Simulation summary

Crystal, Space group, Case, Functional, Remark, Vacuum work function [eV]
IrRh2(001) surface, I41/amd, film thickness 5.7 Å, DFT (PBEsol), -, 5.31
AgCu2AuSn2(010) surface, Cmcm, film thickness 6.3 Å, DFT (PBEsol), -, 4.32
PdAuAgIn(100) surface, I-4m2, film thickness 8.3 Å, DFT (PBEsol), -, 4.54
Fe2C(010) surface, Pbcm, film thickness 9.7 Å, hybrid DFT (HSE06), -, 4.59
RhPt5(110) surface, P4/mmm, film thickness 7.8 Å, hybrid DFT (HSE06), -, 5.57
Au2Ag3, -, "(100)-cut slab, around 10 Å in thickness", hybrid DFT (HSE06), -, 4.64
Ta3Mn(110) surface, P4/mmm, film thickness 4.4 Å, DFT (r2SCAN), -, 4.51
Ba2Pt, R-3m, "(11-20) surface, 9.0 Å film", hybrid DFT (HSE06), -, 2.33
HfGeSe, P4/nmm, "(100) surface, 14.7 Å film", DFT (PBEsol), -, 4.34
TiCu2Al, Fm-3m, "(110) surface, 6.3 Å film", r2SCAN+D3(BJ), -, 4.60
RuNi2Cu, P-6m2, "(11-20) surface, 3.8 Å film", DFT (PBEsol), -, 4.61
Ti2TaMo6, C2/m, "(010) surface, 13.2 Å film", DFT (PBEsol), -, 4.79
FeCo3Pd3(100) surface, Imm2, film thickness 4.0 Å, DFT (PBEsol), -, 4.56
Ba2Mn3As2O2(100) surface, I4/mmm, film thickness 3.9 Å, r2SCAN+SOC, not the ground state, 2.39
Ba2Mg2Ga(010) surface, C2/c, film thickness 11.1 Å, HISS, -, 2.97
V2RhPd2, I4/mmm, "(001) surface, 9.4 Å film", DFT (r2SCAN), -, 4.31
CrP4, -, "(001)-cut slab, around 11 Å in thickness", DFT (r2SCAN), doubtful, 5.23
TiGa2, -, "(001)-cut slab, around 12 Å in thickness", DFT (PBEsol), -, 4.12
Ti3Ni3Ge2Si, P-62m, "(10-10) surface, 21.3 Å film", hybrid DFT (HSE06), -, 3.67
Mn5Si, P-62m, "(10-10) surface, 14.7 Å film", DFT (PBEsol), doubtful, 4.15
Fe2Co3(10-11) surface, R-3m, film thickness 8.5 Å, optPBE-vdW, not the ground state, 4.73
NbW2Mo, -, "(010)-cut slab, roughly 9 angstroms thick, using the ordered phase's crystallographic axes, outermost molybdenum atoms replaced by cobalt", DFT (r2SCAN), -, 4.43
Pd5Ge(110) surface, C2/m, film thickness 8.9 Å, hybrid DFT (HSE06), -, 4.93
ScAs, -, "(001) film, about 14 Å thick, with Ti for the outermost Sc", hybrid DFT (HSE06), -, 3.95